LiIrGa2 (space group Fm-3m), Ge substituting for Ga, 1 in 16 | r²SCAN | average DOS within approximately ±0.4 eV of the Fermi level: 0.365 states/eV per atom
Hf3TiN4 (space group Pm-3m), Zr substituting for Ti, 1 in 4 | GGA-PBEsol | average DOS within approximately ±0.4 eV of the Fermi level: 0.333 states/eV per atom